Computed values

We ran PBEsol ΔSCF on r2SCAN+rVV10 geometries on an O atom (in C4H13N2OSn; bonded to H and Sn; accepting an H bond from O, donating an H bond to O) of the adsorbed product of the step O-Sn(NMe2)3* + H2O → O-Sn(NMe2)2(OH)* + HNMe2 (earlier: Sn(NMe2)4 binds at O-H and loses NMe2 as HNMe2) on OH-terminated α-cristobalite SiO2(101) bearing 4.9 single Si–OH groups per square nanometer (θ = 0.61 nm⁻²) (remark: not checked against measurements; the product may have lower forms) and found that its O 1s core-level shift with respect to O bound to 2 H atoms in gaseous H2O is -2.18 eV.
We ran LAK ΔSCF on r2SCAN geometries on an O atom (neighbours Zn at 2.05 Å (which has 4 O), In at 2.13 Å (5 O), In at 2.14 Å (5 O), In at 2.24 Å (5 O)) in a-InGaZnO4 obtained at a quenching rate of 270 K ps⁻¹ (melt-quench model no. 8, without defects) (remark: not checked against measurements; a learned potential made the glass) and found that its O 1s binding energy relative to the average for oxygen in the defect-free film is 0.77 eV.
We ran r2SCAN ΔSCF on HSE06 geometries on an O atom (bonded to 2 Si at 1.63 to 1.64 Å with an angle of 125°; 3.0 Å from the defect's centre; 2.8 Å into the amorphous SiO2 from the interface) at a Si dangling bond (backed by three C) with added F (charge 0; 0.3 Å into the amorphous SiO2 from the interface) in a stack of SiO2-covered 4H-SiC(1-100) (remark: atoms' shifts narrowly missed their lab check; one small model of the interface) and found that its defect-induced shift in the O 1s binding energy of the same atom is -0.07 eV.
When an O atom (bonded to 4 Hf at 2.09 to 2.50 Å; 4.6 Å into the monoclinic HfO2(010) from the electrode's outer plane) in a stack of metal-insulator-metal stack of monoclinic (010) HfO2 with (001) TiN electrodes and an additional oxygen dose of 3.7 × 10¹⁴ atoms/cm² is calculated with PBEsol ΔSCF on r2SCAN geometries (remark: atoms' shifts narrowly missed their lab check; one small model of the interface; the shift's zero is unsure by a few tenths of an eV), the O 1s core-level shift with respect to the mean binding energy 3–5.5 Å from the metal in m-HfO2(010) is 0.06 eV, the O 1s core-level shift in the initial-state approximation, relative to the average for atoms 3 to 5.5 Å from the metal in monoclinic HfO2(010) is 0.04 eV and the O 1s binding-energy shift due to final-state screening, relative to the mean line in the monoclinic HfO2(010) at distances of 3 to 5.5 Å from the metal is 0.02 eV.
When an O atom (in C2F3O2; bonded to C) of reacted CF3COOH (split into C2F3O2 (on Si) and H (on N)) on a-Si3N4 with 4.3 NH2/nm² and 4.3 NH/nm² (θ = 0.86 nm⁻²) is calculated with HSE06 ΔSCF on r2SCAN+rVV10 geometries (remark: not checked against measurements; one small patch, and a learned potential made the glass; the surface is metastable, as it has a lower form; other products may be lower; less sure, as electrons probably drifted into a level that the hole pulls down), the O 1s core-level shift (CLS) from the line of O bound to C in gas-phase CF3COOH is -2.38 eV.
When an O atom (neighbours In at 2.12 Å (which has 5 O), In at 2.15 Å (6 O), In at 2.19 Å (5 O), In at 2.20 Å (5 O)) in In2O3 in the amorphous state (melt-quench model no. 4, without defects) is calculated with r2SCAN ΔSCF (remark: not checked against measurements; a learned potential made the glass), the O 1s binding energy relative to the average for oxygen in the defect-free film is 0.50 eV.
When an O atom (bonded to 1 Si at 1.64 Å and 1 Al at 1.68 Å with an angle of 129°; 3.5 Å from the defect's centre; 0.7 Å into the amorphous SiO2 from the interface) at interstitial H (charge +1; 1.5 Å into the amorphous SiO2 from the interface) in a stack of amorphous Al2O3 on amorphous SiO2 is calculated with PBEsol ΔSCF on HSE06 geometries (remark: atoms' shifts narrowly missed their lab check; one small model of the interface; includes a wider rearrangement of the stack; not converged with the cell's size), the defect-induced shift in the O 1s binding energy of the same atom is 0.06 eV and the O 1s binding-energy shift excluding final-state screening, vs. the same atom with no defect is 0.09 eV.
When an O atom (bonded to 2 Si at 1.64 Å with an angle of 136°; 3.5 Å from the defect's centre; 0.9 Å into the amorphous SiO2 from the Si/SiO2 interface at the channel's lower face) at a Si dangling bond (backed by three Si) (charge +1; 0.9 Å into the Si from the Si/SiO2 interface at the channel's lower face) in a stack of La-incorporated HfO2/SiO2 on Si(001) is calculated with HSE06 ΔSCF (remark: atoms' shifts narrowly missed their lab check; one small model of the interface), the O 1s core-level shift relative to the mean binding energy inside the defect-free amorphous SiO2 on the channel's upper face is -0.51 eV.
When the O_i–As_Ge center in Ge (at the measured lattice, charge +1, atom: O with 2 Ge at 1.78 to 1.80 Å, part of the defect) is calculated with r2SCAN ΔSCF (remark: such values missed their lab check; one k-point can split like atoms by about 0.3 eV), the O 1s core-level shift with respect to the oxygen interstitial in the 0 charge state is 0.36 eV, the initial-state O 1s binding-energy shift with respect to the O interstitial with charge 0 is 0.36 eV and the final-state contribution to the O 1s core-level shift relative to interstitial O in charge state 0 is 0.00 eV.
We ran HSE06 ΔSCF on r2SCAN+rVV10 geometries on an O atom (in CHO2; bonded to C, and to Al of the surface) of reacted HCOOH (split into CHO2 (on Al) and H (on O)) on amorphous Al2O3 surface at a coverage of 7.2 OH per nm² (θ = 0.90 nm⁻²) (remark: not checked against measurements; one small patch, and a learned potential made the glass; the surface is metastable, as it has a lower form; other products may be lower) and found that its O 1s core-level shift (CLS) from the line of O bound to C in gas-phase HCOOH is -1.13 eV.
When an O atom (neighbours In at 2.10 Å (which has 5 O), In at 2.19 Å (6 O), In at 2.27 Å (6 O), In at 2.33 Å (6 O)) in amorphous In-Ga-Zn oxide (In:Ga:Zn = 4:1:1) (defect-free, quenched sample 2) is calculated with r2SCAN ΔSCF (remark: not checked against measurements; a learned potential made the glass), the O 1s binding energy relative to the average for oxygen in the defect-free film is -0.10 eV.
When an O atom (in CH3O; bonded to C, and to 3 Cu of the surface) of reacted Ge(OMe)4 (split into C3H9GeO3 (on Cu) and CH3O (on Cu)) on adsorbate-free Cu (111) facet (θ = 1.14 nm⁻²) is calculated with RPBE ΔSCF on r2SCAN+rVV10 geometries (remark: not checked against measurements; other products may be lower), the core-level O 1s binding-energy shift (relative to O bonded to C and Ge in gaseous Ge(OMe)4, after adding the adsorbate-free surface's work function) is -2.15 eV.